Crystal  Space group  Case  Functional  Remark  Result
tetragonal Pt2CuAl  P4/mmm, #123  substitutional Na impurity at the Al site, site fraction 1/8  optPBE-vdW  -  average DOS within approximately ±0.4 eV of the Fermi level 0.270 states/eV per atom
monoclinic MgZn2HgSTe3  Pm, #6  -  SOGGA  doubtful: the gap is so narrow that the bands may be inverted  electron effective mass m* 0.06 mₑ
monoclinic SnGe5Te6  Cm, #8  substitutional Al impurity at the Ge site (site 4 of 5), site fraction 1/15  MACE-MPA-0 (machine-learned potential)  -  substitution energy -0.1 eV
rhombohedral BaVF6  R-3m, #166  (11-20)-oriented surface, 3.7 Å thin film  DFT (PBEsol)  -  VBM depth below vacuum 5.3 eV
monoclinic La2Co5IrRh4  C2/m, #12  -  DFT (PBEsol)  -  average DOS within approximately ±0.4 eV of the Fermi level 1.578 states/eV per atom; spin polarisation near the Fermi level -36.43 %; maximum local spin moment 1.541 Bohr magnetons; mixing energy relative to LaIr3Rh2 and LaCo3Rh2 in the P6/mmm structure -0.931 meV/atom
ecandrewsite (ZnTiO3)  -  substitutional Mg impurity at the Ti site, site fraction 1/8  WC  -  cell spin magnetic moment 1.957 Bohr magnetons; maximum local spin moment 0.192 Bohr magnetons
Mg2Pb3S3Se2  Cm  neutral Pb vacancy (site 1 of 3), 30-atom cell  HSE06 hybrid DFT  -  calculated maximum bandgap in the neighbourhood of the Fermi energy 1.150 eV; calculated E_gap (HOMO-LUMO) 0.000 eV
OsTlO3  R-3  (10-11) surface, 9.0 Å film  DFT (PBEsol)  -  electron affinity (EA) 3.5 eV